Computed values

[scalar-relativistic PBE0] isolated neutral Os–Tl diatomic system, lowest state identified, atoms colliding head-on, vs. initial relative kinetic energy (remark: not checked against measurements): classical turning point at 300 eV = 1.034 Å, classical turning point at 1000 eV = 0.788 Å, classical turning point at 3000 eV = 0.594 Å
[RPBE//rev-vdW-DF2] HfCp2(NH)Cl2 adsorbed on Hf/N-terminated HfN(100) (remark: the same calculation in rev-vdW-DF2 missed its lab check): E_f [Hf(s)/CH4(g)/HCl(g)/NH3(g)/H2(g) references] = 7.24 eV
[r²SCAN+rVV10] bare Mo(110), band of the symmetric W-C stretch of C bonded to O and W (mixed with the skeletal bend at C bonded to O and W; one mode per cell) at the reacting site after the step W(CO)6 → W(CO)5* + CO*, 1.1 nm² cell (remark: the product may have lower forms): avg. bond length (stretching bonds) = 2.035 Å, Cartesian force constant of the bonded pair projected onto the bond axis = 8.1 eV/Å², contribution of the assigned motion to the band = 36 %
[r²SCAN+rVV10] bare monoclinic ZrO2(001), etch step *OH + *OH → *O + H2O(g) (H2O forming from OH and a neighbouring OH; once the site has reacted with 2 HBr), 1.07 nm² cell (remark: the saddle covers only a later part of the step; the surface is metastable, as it has a lower form): interatomic O-H distance in the activated complex (bond made by the reaction) = 1.14 Å, r(O-H) at the TS, bond broken = 1.27 Å, O–Zr distance at the saddle point, shorter of two bonds broken by the reaction = 2.18 Å, r‡(O-Zr), longer of two cleaved bonds = 3.85 Å, minimum possible magnitude of the TS imaginary frequency = 211 cm⁻¹
[PBEsol + non-self-consistent spin-orbit coupling on rescaled r²SCAN geometries] Mo3Si (trimolybdenum silicide) (space group Pm-3n), unsupported nanowire of diameter 0.59 nm with its axis along [111], made, periodic Mo12Si4 cell of 16 atoms, current parallel to the wire, at 300 K (remark: not checked against measurements; functionals differ widely on its moments; gapped, so only thermal carriers conduct and the value is very unsure): G_ball = 0.171 G₀, Sharvin conductance per unit area = 0.0486 ×10¹⁵ S/m², area-normalized ballistic conductance relative to bulk = 0.0635, σ/σ_bulk in the constant relaxation time approximation with τ = τ_bulk = 0.0043
[HISS] interstitial O in amorphous In-Zn oxide (In:Zn = 1:2), mean over sites (remark: a learned potential made the glass; not checked against measurements; it may sooner change its charge at some sites; a lower hop is often missed): lowest single-hop barrier (charge -2, the spare oxide ion moves on) = 0.88 eV
[HSE06 on r²SCAN geometries] glassy In2O3, O atom (bonded to 4 In at 2.09 to 2.39 Å), undefected host, quenched structure no. 6 (remark: such values missed their lab check; a learned potential made the glass): NQCC C_Q for ¹⁷O = 2.79 MHz
[r²SCAN+rVV10] low-cristobalite SiO2(101) carrying 4.9 single silanol (≡Si–OH) sites per nm², etch step (*O)2SnF2 + HF(g) + H2O(g) → (*O)SnF3···*OH + H2O(g) (HF adding across the Sn-O back bond, with H2O as the proton's relay; once the site has reacted with 1 HF; Sn in place of the reacting Si atom; the site also has a dative bond to *OH), A_cell = 1.63 nm² (remark: this method missed its lab check on barriers; a barrierless path may exist; a higher saddle may lie on the way; the saddle covers only a later part of the step): E_act (adsorbed reactants → TS) = 0.41 eV
[LC-ωPBE-D3(BJ)/SMD//B3LYP-D4] HF2⁻ attack on Si(SiH3)3–Cl (molecular model of silicon after a halogen etch) in water with rupture of the Si–Cl bond, 2 extra explicit H2O, [etchant] = 1 M, associative pathway (remark: this method missed its lab check): Gibbs energy change ΔG for forming the prereaction complex from the separated reactants at 25 °C = 23.7 kJ mol⁻¹, G(adduct intermediate) − G(separated reactants) at 25 °C = -0.8 kJ mol⁻¹, relative Gibbs energy of the post-reaction complex (25 °C, separated reactants as zero) = -12.5 kJ mol⁻¹
[PBEsol on r²SCAN geometries] initially clean buckled-dimer Si(100)-p(2×2) with 13.5 F atoms added per nm², one impact of a neutral 5 eV F atom, θ = 0°, impact point 0.1 Å from the uppermost Si atom, impact parameters 1.30 Å and 1.50 Å to two F atoms at +0.8 Å and +0.6 Å relative to the top, T_s = 0 K (remark: not checked against measurements; one trajectory, not a mean): post-impact energy change, relaxed slab holding the F plus departed species at rest, referenced to the pristine slab plus free projectile = -3.96 eV
[HSE06] O-deficient site (V_O) with added N close to the a-HfO2/a-InGa3Zn2O8 interface, within non-crystalline HfO2, 0.2 Å from interface no. 1 (remark: one site in one model; includes a wider rearrangement of the stack; a lower structure may be missing; not checked against measurements): defect passivation energy, N2 molecule reference, mid-gap Fermi level of amorphous InGa3Zn2O8 (negative = energy released) = -0.93 eV, passivation reaction energy with NH3 as source and 3/2 H2 as by-product, E_F at mid-gap of amorphous InGa3Zn2O8 (negative if exothermic) = 0.18 eV
[PBEsol] (Ga, Sb) co-doped rutile TiO2 with 1 Ga and 1 Sb on Ti sites in 16 formula units, lowest-energy arrangement found, fully relaxed cell, space group Fmm2, axes of the ideal rutile cell with a ≤ b (remark: not checked against measurements; its symmetry isn't settled; undoped rutile TiO2 comes out much too soft; includes local shifts around the defects): average polar shift of Ti in the a direction = 0.000 Å, mean polar displacement Δ_Ti along b = 0.000 Å, average polar displacement of Ti along c = 0.014 Å
[TASK on r²SCAN geometries] N-site-doped GaN (P63mc, [F]/([F]+[N]) = 6.25%, N_F = 2.7×10²¹ cm⁻³), dopants neutral and periodically arranged, cell fixed at undoped r2SCAN, Wyckoff site symmetry m, no SOC (remark: not checked against measurements; another form is close in energy, and other methods may prefer it; one dopant per cell can't show mixed charge states): number of free charge carriers in the host bands per impurity atom = 0.00
[PBE0-D3(BJ)//ωB97X-D3(BJ)] gas-phase dissociative ionization e⁻ + MgCp(vinyl) → MgCp⁺ + C2H3 + 2 e⁻ (remark: not checked against measurements): thermodynamic energy threshold E_thr at 0 K = 9.54 eV
[TASK] Si vacancy near the Si4O5N2/Si(001) interface, 0.6 Å into the Si from interface 2, at a site bonded to 2 O + 2 Si (remark: one site in one model; one charge is only metastable; includes a wider rearrangement of the stack; its rebonding leaves an atom further out short of a bond; the same calculation in HSE06 missed its lab check): ε(+2/0) − E_VBM, Si = -0.78 eV
[r²SCAN ΔSCF] amorphous oxide with a metal composition of In:Ga:Zn = 1:1:4, O atom (neighbours Zn at 1.93 Å (which has 4 O), Zn at 2.04 Å (5 O), Zn at 2.05 Å (5 O), Zn at 2.14 Å (5 O); 2.7 Å from the defect) at interstitial H (charge -1; as H on metal; nearest metals Zn at 1.6 Å, Zn at 1.8 Å, Zn at 2.7 Å, Zn at 3.0 Å and Ga at 3.1 Å) (remark: not checked against measurements; a learned potential made the glass; usually not the lowest form at this charge; without the cell's charged background, about 0.2 eV higher per unit of positive charge): O 1s core-level binding energy shift relative to the O average in the defect-free film = -1.17 eV
[DLPNO-CCSD(T)/CBS//B3LYP-D4 plus ωB97M-V/SMD solvation] water-induced Ge–Si bond scission in aqueous Ge(SiH3)(OH)2-SiH3 (a molecular model of SiGe), 1 extra explicit H2O, pure water with no added etchant, direct, adduct-free (remark: this method missed its lab check): Gibbs energy change ΔG for forming the prereaction complex from the separated reactants at 25 °C = 17.3 kJ mol⁻¹, activation free energy with respect to the isolated reactants at 25 °C (Ge–Si scission with Ge–O formation and H transfer) = 181.6 kJ mol⁻¹, relative Gibbs energy of the post-reaction complex (25 °C, separated reactants as zero) = -4.5 kJ mol⁻¹
[HSE06 on r²SCAN geometries] non-crystalline Ga-Zn oxide of metal composition Ga:Zn = 1:5, O atom (bonded to 1 Ga and 3 Zn at 1.87 to 2.20 Å), undefected host, quenched structure no. 3 (remark: such values missed their lab check; a learned potential made the glass): NQCC C_Q for ¹⁷O = 2.92 MHz
[HSE06] an O vacancy near the interface of amorphous HfO2 on amorphous Al2O3, 3.0 Å into the amorphous HfO2 from interface 1, at a site bonded to 3 Hf (remark: one site in one model; shallow levels aren't counted; a lower structure may be missing): q(E_F = E_VBM), a-HfO2 = 2 e, stable charge state with the Fermi level at the conduction band minimum of a-HfO2 = 0.00 e
[optB88-vdW//rev-vdW-DF2] reaction Ni(iPr-amd)* + H* → Ni* + HiPr-amd* on Al-terminated Ni2Al3(10-11), HiPr-amd: N,N'-diisopropylacetamidine, iPr-amd: N,N'-diisopropylacetamidinate (remark: the same calculation in rev-vdW-DF2 missed its lab check): barrier height from the separately adsorbed reactants = 1.83 eV
[HSE06] C on O's site with added H near the interface of amorphous Al2O3 on bixbyite In2O3(001), 6.2 Å into the bixbyite In2O3 from interface 1 (remark: one site in one model; one charge is only metastable; this method missed its lab check): +1/0 thermodynamic transition level with respect to the VBM of bixbyite In2O3 = 2.65 eV
[RPBE] adsorbed Co monomer on a pseudomorphic Rh double layer on Ir(111) (remark: not checked against measurements; the added element's arrangement is assumed): lowest-barrier direction's hop activation energy = 0.223 eV
[HSE06] interface between Si2N2O and Si(001), Si dangling bond (backed by three Si, a centre of the Pb family) with added F near the interface, d_int = 0.9 Å (in Si, from interface #1) (remark: one site in one model; the site was built around H, so may be tight; a lower structure may be missing; not checked against measurements): ΔE_rxn for passivation (ref. molecular F2, E_F at Si midgap, neg. = exothermic) = -4.56 eV, defect passivation energy with HF as the reactant and 1/2 H2 as the byproduct (Fermi energy at the center of the silicon bandgap, negative if exothermic) = -1.66 eV
[rev-vdW-DF2] Hf substituting for one Si atom in the top layer of the Ni/Si-terminated NiSi(010) surface, indices refer to a cell with b < a < c: Hf height above the topmost atoms of the clean surface = 0.29 Å, shift of Hf from its lattice site = 0.53 Å, distance from the hafnium atom to its nearest nickel neighbor = 2.47 Å, distance from the hafnium atom to its nearest silicon neighbor = 2.86 Å, Hf Bader charge = 1.34 e, largest host-lattice atomic displacement u_max = 0.19 Å